Q: What does DFT (PBEsol) give for RhPtO4 (Cmmm) (+1.5% uniaxial strain along [010], other dimensions held)?
A: The ⟨dNN⟩ is 1.972 Å, the distance from rhodium to the closest atom in its first coordination shell is 1.975 Å and the distance from rhodium to the furthest atom in its first coordination sphere is 1.983 Å.

Q: What does DFT (PBEsol) give for a nanosheet of vanadium disulfide (VS2) (uniaxial strain εyy = +1.5%, y in-plane and ⊥ shortest lattice vector)?
A: The ⟨dNN⟩ is 2.336 Å, the distance between the outermost atomic planes is 2.955 Å, the distance from sulfur to the closest atom in its first coordination shell is 2.336 Å, the distance from sulfur to the furthest atom in its first coordination sphere is 2.347 Å and the lateral strain ε_lat (in-plane) is -0.389 %.

Task: estimate the DFT (PBEsol) result for VPtSi (P63/mmc) ((0001) biaxial strain, ε∥ = +1.5%, ε⊥ = 0).
Answer: ⟨dNN⟩ 2.524 Å, distance from silicon to the closest atom in its first coordination shell 2.463 Å and distance from silicon to the furthest atom in its first coordination sphere 2.796 Å

Task: estimate the DFT (PBE) result for ordered Ba0.5Ca0.5TiO3 (Imm2) (-3% uniaxial deformation along [100], cell otherwise fixed).
Answer: ⟨dNN⟩ 2.013 Å and distance from titanium to the closest atom in its first coordination shell 1.848 Å

Q: What does DFT-LDA give for GeSi2N4 (P21/m) ((001) biaxial strain, ε∥ = +2%, ε⊥ = 0)?
A: The ⟨dNN⟩ is 1.755 Å, the distance from silicon to the closest atom in its first coordination shell is 1.735 Å and the distance from silicon to the furthest atom in its first coordination sphere is 1.770 Å.

Task: estimate the DFT (PBE) result for ordered Cd0.5Zn0.5S0.5Se0.5 (P3m1) ([0001], [11-20] shear strain component = +1.12%).
Answer: ⟨dNN⟩ 2.486 Å, distance from selenium to the closest atom in its first coordination shell 2.477 Å and distance from selenium to the furthest atom in its first coordination sphere 2.620 Å

Q: What does DFT (PBE) give for CsCl-type ruthenium aluminide (same cell size and shape as RuGa)?
A: The ⟨dNN⟩ is 2.624 Å and the average distance from the Al site to its 8 nearest neighbors is 2.624 Å.

Q: What does DFT-LDA give for ordered BaZr0.5Ti0.5O3 (Amm2) ([010], [100] shear strain component = +1.12%)?
A: The ⟨dNN⟩ is 2.112 Å, the distance from oxygen to the closest atom in its first coordination shell is 1.849 Å and the distance from oxygen to the furthest atom in its first coordination sphere is 2.102 Å.